Calculated properties

When Li<sub>15</sub>Mg<sub>6</sub>Cu<sub>15</sub>Sb<sub>4</sub> [P-3m1] (element: Li) is calculated with r2SCAN meta-GGA, the E<sub>b</sub> of the most loosely bound Li atom is 0.88 eV, the voltage to remove the most loosely bound lithium atom is 0.88 V, the volume occupied by the most loosely bound lithium atom is -7.3 Å³ and the M<sub>tot</sub>(cell with one Li atom removed) − M<sub>tot</sub>(pristine cell) is 0.00 μB.